Simulation summary

1. rhombohedral Zn3CdS3Se [R3m, #160]: GGA-PBEsol electron effective mass m* 0.14 mₑ
2. trigonal Ga3InSe4 [P3m1, #156]: B3LYP calculated largest gap near EF 1.718 eV, calculated E_gap (HOMO-LUMO) 1.718 eV